{"formula": "InIr2O7Y", "sg": "Imma, #74", "xc": "DFT-PBEsol", "mean bond length at the In site for 8-fold coordination [Å]": 2.342}